According to LDA, Al2BAs3 in Imm2 has an average volume per atom of 19.1 Å3/atom.